Crystal, Symmetry, Case, Method, Surface energy per unit area [J/m^2]
monocalcium aluminate (CaAl2O4), "P21/m, No. 11", "(010) slab, thickness t = 7.5 Å", HSE06, 0.98
zirconium diselenide (ZrSe2), "Pca21, No. 29", "(100) slab, thickness t = 13.3 Å", PET-OMat-S (machine-learned potential), 0.64
YbCeSe3 (110), "Cmcm, No. 63", thickness t = 3.8 Å, PET-OMat-S (machine-learned potential), 0.65
La3Bi2S (11-20), "P-3m1, No. 164", thickness t = 8.9 Å, PBEsol, 0.90